- amorphous Zr2Al2O7, interstitial O, mean over sites: HSE06 (remark: this method failed its lab check; a learned potential made the glass) Hubbard correlation energy U_eff of the center with charge 0 1.55 eV, Hubbard correlation energy U_eff of the center with charge -1 -0.54 eV
- amorphous HfSiO4, Co on Si's site, mean over sites: HSE06 (remark: this method failed its lab check; a learned potential made the glass; only 3 of 6 sites gave a value) Hubbard correlation energy U_eff of the center with charge 0 1.65 eV